* PtAuSbO6 [C2/c]: DFT (r2SCAN) slope of Eg versus pressure 9.7 meV/GPa, calculated band gap volume deformation potential -0.91 eV, calculated dE_g^dir/d ln V -0.92 eV, bulk modulus 94.6 GPa